Calculated properties

In3O6Sn2Ti in C2/m (C2/m order with 56% unlike pairs) was studied in HSE06, where its calculated electronic band gap equals 0.0 eV. Within PBEsol+DMFT, LaYNi2Ge4 in Amm2 (-0.75% biaxial strain in the (001) plane) is found to have a calculated electronic band gap of 0.0 eV.